Simulation summary

Within LDA, a sheet of Bi2STeI2 (Pm) (2 layers) (remark: doubtful) is found to have a VBM depth below vacuum of 6.3 eV.
Within r2SCAN, a (010)-oriented surface of orthorhombic Cd4ZnS4Se (Imm2, No. 44) (6.1 Å film) is found to have an E_surf of 0.5 J m⁻².
Within SOGGA, a (11-20)-oriented surface of rhombohedral MgNi4P2 (magnesium nickel phosphide) (R-3m, No. 166) (9.4 Å film) is found to have a N(E) within ~0.2 eV of EF of 0.671 states/eV per atom.
Within WC, a neutral O vacancy (site 2 of 4) in Pb2HfTiO6 (Cm) (30-atom cell, from the pure elements) (remark: doubtful: it includes the strain energy of another functional's geometry) is found to have a formation energy of 5.3 eV.
Within HSEsol, a (110) film of GdCrO4 (about 10 Å thick) is found to have a net magnetization of 1.3 μB per atom.
Within mBEEF, tetragonal Ti-Rh-Al compound TiRhAl5 (P4/mmm, No. 123) is found to have a N(E) within ~0.4 eV of EF of 0.365 states/eV per atom.
Within HSE06, a (110)-oriented surface of cubic Mg-Fe-Ir compound MgFeIr2 (Fm-3m, No. 225) (4.3 Å film) is found to have a net magnetization of 1.0 μB per atom.
Within r2SCAN, CuPt-ordered Ga2PAs (R3m) is found to have a unit-cell parameter a of 3.929 Å, a unit-cell parameter c of 19.25 Å, a D_calc of 4.748 g/cc, a mean nearest-neighbour distance of 2.384 Å and a closest atom–atom distance of 2.360 Å.